According to binary-encounter-Bethe (BEB) theory on Hartree-Fock orbitals with an ωB97M-V threshold, gaseous RuF3(OH) (name: trifluoro(hydroxo)ruthenium) (remark: not checked against measurements; its ionization threshold is unsure; Hartree-Fock's electronic state may differ from DFT's; a ground state's spin is unsure) has a total electron-impact ionization cross section at 12 eV of 0.00408 Å², a total electron-impact ionization cross section at 15 eV of 0.0978 Å², a total electron-impact ionization cross section at 20 eV of 0.897 Å², a total electron-impact ionization cross section at 30 eV of 3.35 Å², a total electron-impact ionization cross section at 50 eV of 6.12 Å² and a total electron-impact ionization cross section at 70 eV of 7.33 Å².
According to binary-encounter-Bethe (BEB) theory on Hartree-Fock orbitals with an ωB97M-V threshold, gaseous GeHF2 (name: difluorogermyl radical) (remark: not checked against measurements) has a total electron-impact ionization cross section at 12 eV of 0.133 Å², a total electron-impact ionization cross section at 15 eV of 0.349 Å², a total electron-impact ionization cross section at 20 eV of 1.03 Å², a total electron-impact ionization cross section at 30 eV of 2.65 Å², a total electron-impact ionization cross section at 50 eV of 4.21 Å² and a total electron-impact ionization cross section at 70 eV of 4.79 Å².
According to binary-encounter-Bethe (BEB) theory on Hartree-Fock orbitals with an ωB97M-V threshold, gaseous SiClBr3 (name: tribromochlorosilane) (remark: not checked against measurements) has a total electron-impact ionization cross section at 12 eV of 0.222 Å², a total electron-impact ionization cross section at 15 eV of 2.33 Å², a total electron-impact ionization cross section at 20 eV of 6.66 Å², a total electron-impact ionization cross section at 30 eV of 12.1 Å², a total electron-impact ionization cross section at 50 eV of 16.0 Å² and a total electron-impact ionization cross section at 70 eV of 16.5 Å².
According to binary-encounter-Bethe (BEB) theory on Hartree-Fock orbitals with an ωB97M-V threshold, gaseous AsOBr3 (name: tribromooxoarsenic) (remark: not checked against measurements) has a total electron-impact ionization cross section at 12 eV of 0.331 Å², a total electron-impact ionization cross section at 15 eV of 2.19 Å², a total electron-impact ionization cross section at 20 eV of 5.89 Å², a total electron-impact ionization cross section at 30 eV of 10.7 Å², a total electron-impact ionization cross section at 50 eV of 14.5 Å² and a total electron-impact ionization cross section at 70 eV of 15.1 Å².
At the binary-encounter-Bethe (BEB) theory on Hartree-Fock orbitals with an ωB97M-V threshold level, gaseous YCl2Br (name: bromodichloroyttrium) (remark: not checked against measurements; Hartree-Fock's electronic state may differ from DFT's) shows a total electron-impact ionization cross section at 12 eV of 0.207 Å², a total electron-impact ionization cross section at 15 eV of 2.30 Å², a total electron-impact ionization cross section at 20 eV of 6.05 Å², a total electron-impact ionization cross section at 30 eV of 10.3 Å², a total electron-impact ionization cross section at 50 eV of 13.5 Å² and a total electron-impact ionization cross section at 70 eV of 13.9 Å².
At the binary-encounter-Bethe (BEB) theory on Hartree-Fock orbitals with an ωB97M-V threshold level, gaseous ZrF4(PH3) (name: tetrafluoro(phosphine)zirconium) (remark: not checked against measurements; Hartree-Fock's electronic state may differ from DFT's) shows a total electron-impact ionization cross section at 12 eV of 0.0386 Å², a total electron-impact ionization cross section at 15 eV of 0.372 Å², a total electron-impact ionization cross section at 20 eV of 1.90 Å², a total electron-impact ionization cross section at 30 eV of 5.44 Å², a total electron-impact ionization cross section at 50 eV of 8.95 Å² and a total electron-impact ionization cross section at 70 eV of 10.3 Å².
According to binary-encounter-Bethe (BEB) theory on Hartree-Fock orbitals with an ωB97M-V threshold, gaseous CF3CH2OH (name: 2,2,2-trifluoroethanol) (remark: not checked against measurements) has a total electron-impact ionization cross section at 12 eV of 0.0179 Å², a total electron-impact ionization cross section at 15 eV of 0.214 Å², a total electron-impact ionization cross section at 20 eV of 0.956 Å², a total electron-impact ionization cross section at 30 eV of 3.33 Å², a total electron-impact ionization cross section at 50 eV of 6.20 Å² and a total electron-impact ionization cross section at 70 eV of 7.44 Å².
According to binary-encounter-Bethe (BEB) theory on Hartree-Fock orbitals with an ωB97M-V threshold, gaseous AlCl3(PH3) (name: trichloro(phosphine)aluminium) (remark: not checked against measurements) has a total electron-impact ionization cross section at 12 eV of 0.241 Å², a total electron-impact ionization cross section at 15 eV of 2.14 Å², a total electron-impact ionization cross section at 20 eV of 6.27 Å², a total electron-impact ionization cross section at 30 eV of 11.7 Å², a total electron-impact ionization cross section at 50 eV of 15.7 Å² and a total electron-impact ionization cross section at 70 eV of 16.3 Å².
According to binary-encounter-Bethe (BEB) theory on Hartree-Fock orbitals with an ωB97M-V threshold, gaseous MoH6 (name: molybdenum hexahydride) (remark: not checked against measurements; Hartree-Fock's electronic state may differ from DFT's) has a total electron-impact ionization cross section at 12 eV of 0.292 Å², a total electron-impact ionization cross section at 15 eV of 1.54 Å², a total electron-impact ionization cross section at 20 eV of 3.79 Å², a total electron-impact ionization cross section at 30 eV of 6.45 Å², a total electron-impact ionization cross section at 50 eV of 8.10 Å² and a total electron-impact ionization cross section at 70 eV of 8.30 Å².
At the binary-encounter-Bethe (BEB) theory on Hartree-Fock orbitals with an ωB97M-V threshold level, gaseous NH2OH (name: hydroxylamine) (remark: not checked against measurements) shows a total electron-impact ionization cross section at 12 eV of 0.115 Å², a total electron-impact ionization cross section at 15 eV of 0.454 Å², a total electron-impact ionization cross section at 20 eV of 1.17 Å², a total electron-impact ionization cross section at 30 eV of 2.55 Å², a total electron-impact ionization cross section at 50 eV of 3.91 Å² and a total electron-impact ionization cross section at 70 eV of 4.37 Å².
According to binary-encounter-Bethe (BEB) theory on Hartree-Fock orbitals with an ωB97M-V threshold, gaseous Al(OEt)3 (name: triethoxoaluminium) (remark: not checked against measurements) has a total electron-impact ionization cross section at 12 eV of 0.363 Å², a total electron-impact ionization cross section at 15 eV of 1.95 Å², a total electron-impact ionization cross section at 20 eV of 6.48 Å², a total electron-impact ionization cross section at 30 eV of 13.9 Å², a total electron-impact ionization cross section at 50 eV of 20.7 Å² and a total electron-impact ionization cross section at 70 eV of 22.6 Å².
According to binary-encounter-Bethe (BEB) theory on Hartree-Fock orbitals with an ωB97M-V threshold, gaseous NbCl5(AsH3) (name: (arsine)pentachloroniobium) (remark: not checked against measurements; Hartree-Fock's electronic state may differ from DFT's) has a total electron-impact ionization cross section at 12 eV of 0.285 Å², a total electron-impact ionization cross section at 15 eV of 2.40 Å², a total electron-impact ionization cross section at 20 eV of 8.34 Å², a total electron-impact ionization cross section at 30 eV of 16.1 Å², a total electron-impact ionization cross section at 50 eV of 22.2 Å² and a total electron-impact ionization cross section at 70 eV of 23.2 Å².